Calculated properties

Compound, Space group, Case, Functional, Remark, γ_surf [J m⁻²]
Be4GaAsTe4, Imm2, (010) surface, r²SCAN+rVV10, -, 0.54
Ca2CuNiN2(001) slab, No. 136, -, r²SCAN, -, 1.37
bcc Th(110) slab, -, -, r²SCAN, -, 1.02
BaSrZr2O6(100) slab, No. 225, -, r²SCAN+rVV10, -, 1.34
La2P(111) slab, No. 225, -, r²SCAN+rVV10, -, 0.99
LaTc4Si2(010) slab, No. 65, alternative slab cut, PBE, -, 1.55
Pt3In7, Im-3m, "(110) surface, another cut", PBE, -, 0.81
rocksaline MgWN2(0001) slab, -, -, r²SCAN, -, 2.65
BiI3, Cmcm, (023) surface, optB86b-vdW, -, 0.16
scheelite SrWO4, I41/a, (101) surface, r²SCAN+rVV10, -, 0.83
NaLaPd2(110) slab, No. 225, -, r²SCAN, -, 0.64
BaCuAu, P-6m2, (0001) surface, PBE, -, 0.68
SrAlSi(10-11) slab, No. 187, -, r²SCAN+rVV10, -, 0.87
KN3, R-3m, (01-12) surface, r²SCAN+rVV10, -, 0.17
BaYAu2Ge2, P-6m2, (10-13) surface, PBE, -, 0.70
YAuSi(0001) slab, No. 194, -, r²SCAN, -, 1.54
AcS(10-10) slab, No. 194, -, r²SCAN+rVV10, -, 0.94
Ni2Ge(100) slab, No. 62, NM calculation, r²SCAN, -, 1.37
Ca2RuPd(111) slab, No. 225, -, r²SCAN+rVV10, -, 1.02
Ra2PdAg(111) slab, No. 225, -, r²SCAN+rVV10, -, 0.59
SrIr2Al2, P4/nmm, (101) surface, r²SCAN, -, 1.50
KPtH(211) slab, No. 139, -, r²SCAN+rVV10, perhaps lowered by a distortion, 0.22
LiYS2, R-3m, (10-17) surface, r²SCAN, -, 0.51
SrIr2, Fd-3m, "(111) surface, another cut", r²SCAN, -, 1.36